Ga₃SiCN₃ (Pmn2₁) by HSE06 → calculated electronic band gap 3.47 eV
sodium titanium phosphate (NaTi₂(PO₄)₃) (R3̄c), nonmagnetic calculation by HSE06 → calculated electronic band gap 4.32 eV
Ba7PbRu16O48 (P-31m) by HSE06 → calculated electronic band gap 2.32 eV
NaSmO₂ (I4₁/amd) by HSE06 (remark: 4f levels left out) → calculated electronic band gap 5.24 eV
orthorhombic platinum silicide by HSE06 → calculated electronic band gap 0.00 eV [measured: band gap 0 eV (B31, a metal, no gap)]
VS₂I₂ (P1̄) by HSE06 → calculated electronic band gap 1.97 eV
Ti13O22 (P-1) by r2SCAN → calculated electronic band gap 0.00 eV
tin diselenide (SnSe₂) (P2₁/c) by DD-RSH-CAM with spin-orbit coupling → calculated electronic band gap 2.80 eV [measured: SnSe2 (phase not stated): band gap 1.0 eV (single crystal, indirect, forbidden transitions, optical absorption)]
CuGaSnSe4 (I-4) by HSE06 → calculated electronic band gap 1.55 eV [measured: CuGaSnSe4 (tetragonal): band gap 1.42 eV]
Cs₄CdAs₁₄ (P2₁/c) by HSE06 → calculated electronic band gap 2.38 eV
Sc₂TlP (R3̄m) by r2SCAN+rVV10 → calculated electronic band gap 0.00 eV
sodium tetracyanoborate (NaBC₄N₄) (Fd3̄m) by HSE06 → calculated electronic band gap 8.27 eV